We ran WC on ordered Ba2Si0.5Ge0.5S2Se2 (No. 6) (remark: doubtful: it includes the strain energy of another functional's geometry) and found that its energy of mixing ΔE_mix (reference states: Ba2SiS2Se2 and Ba2GeS2Se2, both in space group P21/m) is 0.760 meV per atom.